DFT results

We ran r2SCAN on TiIrSi2 (space group P4/mmm) and found that its electronic DOS in a window of about ±0.2 eV centered on the Fermi energy is 0.469 states/eV per atom and its average vF is 4.696 10⁵ m/s. When Ba2CaReS6 (space group I4/m) (-3% uniaxial strain along [001]) is calculated with PBEsol, the electronic DOS in a window of about ±0.2 eV centered on the Fermi energy is 0.482 states/eV per atom, the elastic strain energy is 5.637 meV atom⁻¹ and the uniaxial stress (tension positive) is -2.570 GPa. When SnGeS2Te2 (space group Pm) is calculated with PBE+D3(BJ), the electronic DOS in a window of about ±0.2 eV centered on the Fermi energy is 0.373 states/eV per atom. We ran revPBE on IrPdGeSi (space group Pm) (-2.4% biaxial strain in the (100) plane) and found that its electronic DOS in a window of about ±0.2 eV centered on the Fermi energy is 0.231 states/eV per atom.